First-principles data

Formula & Symmetry & Case & Functional & Remark & Result \\
\hline
amorphous oxide of Ga and Zn in the atomic ratio 2:1 & - & Ga atom (bonded to 4 O; 3.92 Å from the defect) at an O vacancy with one H 2.0 Å away (charge -1; as H on metal; the missing O was bonded to 2 Ga and 2 Zn; the metals nearest to the vacant site are Ga at 1.5 Å, Zn at 1.6 Å, Ga at 2.0 Å, Zn at 2.7 Å and Zn at 2.8 Å) & r2SCAN & not checked against measurements; a learned potential made the glass; metals trap two of the electrons; without the cell's charged background, about 0.2 eV higher per unit of positive charge; with the core hole its sign may differ & initial-state gallium 1s core-electron binding energy minus its mean value in the film without defects 0.25 eV; Ga 1s binding energy shift in the initial-state approximation, relative to the same atom without the defect -0.06 eV \\
CH$_{3}$OH* → CH$_{3}$O* + H* on Rh(111) precovered with 11.9 F/nm² & - & cell cross-section 1.01 nm^2 & optB88-vdW//rev-vdW-DF2 & the same calculation in rev-vdW-DF2 missed its lab check on clean surfaces' barriers & transition-state energy relative to the adsorbed reactant 2.15 eV; reverse E$_{a}$ relative to isolated adsorbed products 0.68 eV; energy of the activated complex relative to the reactant in the gas phase 0.64 eV; change in transition-state energy from the clean surface, with both energies relative to the gas 0.49 eV \\
Ir & #225 & brittle cleavage along a (111) sheet of Ru solutes occupying Ir lattice sites, Γ_Ru = 3.91 nm⁻² (1 per 4 primitive 2D cells), cell charge q = 0, cleaved between atomic planes spaced by 2.22 Å & r2SCAN & may be of another magnetic state & cohesive stress at a rigid separation of 0.25 Å 38.0 GPa; cohesive stress at a rigid separation of 0.45 Å 43.6 GPa; cohesive stress at a rigid separation of 0.65 Å 39.9 GPa; cohesive stress at a rigid separation of 0.9 Å 31.3 GPa; cohesive stress at a rigid separation of 1.4 Å 15.8 GPa; cohesive stress at a rigid separation of 2.2 Å 4.44 GPa \\
zincblende CdTe & #216 & F-vacancy pair (F$_{Te}$–V$_{Cd}$), charge -1, atom: Cd with 1 F at 2.21 Å and 3 Te at 2.82 to 2.88 Å, 2.2 Å from the defect & PBEsol ΔSCF on r2SCAN geometries & such values missed their lab check, which had only other elements & ΔBE(Cd 3d) vs. defect-free bulk -0.18 eV \\